DFT results

When gaseous GeHMe2 (name: hydridodimethylgermanium) is calculated with binary-encounter-Bethe (BEB) theory on Hartree-Fock orbitals with an ωB97M-V threshold (remark: not checked against measurements), the electron-impact TICS at 50 eV is 9.82 Å², the electron-impact TICS at 70 eV is 10.1 Å², the electron-impact TICS at 100 eV is 9.51 Å², the electron-impact TICS at 200 eV is 7.22 Å², the electron-impact TICS at 500 eV is 4.09 Å² and the electron-impact TICS at 1000 eV is 2.44 Å².
We ran PBE0-D3(BJ) on the gas-phase reaction TiCp(NMe2)3 + H2O → Ti(NMe2)3(OH) + CpH and found that its imaginary frequency of the transition state (absolute value) is 901 cm⁻¹, its internuclear distance of the partially broken O-H bond in the activated complex is 1.355 Å, its internuclear distance of the partially broken Ti-C bond in the activated complex is 3.661 Å, its C···H separation in the TS structure for the nascent bond is 1.293 Å and its Ti···O separation in the TS structure for the nascent bond is 1.988 Å.
When the gas-phase dissociation BMe(NMe2) → B(NMe2) + CH3 is calculated with PBE0-D3(BJ)//ωB97X-D3(BJ) (remark: not checked against measurements), the dissociation energy at 0 K is 3.15 eV.
When O2 adsorbed on Ru(10-15) is calculated with detailed balance with unit sticking on optB88-vdW//rev-vdW-DF2 (remark: the same calculation in rev-vdW-DF2 missed its lab check on binding energies; some starts fell apart, so it may be short-lived), the log10 k_des (s⁻¹) at 200 °C is -13.8, the log10 k_des (s⁻¹) at 300 °C is -8.6 and the log10 k_des (s⁻¹) at 400 °C is -4.9.
We ran DFT (r2SCAN) on Si-site P at the (101) twin boundary in NiSi (MnP structure type) (substitutional at the most open Si site, one solute per 1.01 nm²) (remark: not checked against measurements) and found that its segregation energy from substitutional solution in the NiSi bulk (negative when the solute is bound) is -0.06 eV.
We ran hybrid DFT (HSE06) on an interstitial carbon atom in alpha-Al2O3 (R-3c, rhombohedral) (total magnetization (μB): 0 for q = +4, 1 for q = +3, metastable minimum for q = +4) (remark: the same atoms are lower as another defect; an unsure charge correction) and found that its ε(4+/3+) − Ev is 1.92 eV and its Ec − ε(4+/3+) is 6.19 eV.
We ran rev-vdW-DF2 on CH3NCH/Cu(111) and found that its adsorbate net charge from Bader charge analysis is -0.35 e, its adsorbate-induced work function change, one adsorbate per 0.9 nm² is -0.85 eV and its highest harmonic wavenumber of the adsorbate is 3000 cm⁻¹.
When interstitial Cl in zinc-blende ZnSe (F-43m) is calculated with hybrid DFT (HSE06), the minimum Cl–Zn interatomic distance in charge state +1 is 2.30 Å and the minimum Cl–Zn interatomic distance in charge state -1 is 2.41 Å.